Task: estimate the TASK result for a Ge dangling bond (backed by two Si and one Ge) near the interface of SiO2 on relaxed Si0.25Ge0.75(001) (0.9 Å into the Si0.25Ge0.75 from interface 1) (remark: one site in one model; the same calculation in HSE06 failed its lab check on Si and SiC).
Answer: transition level above valence band of Si0.25Ge0.75 (0/-1) 0.06 eV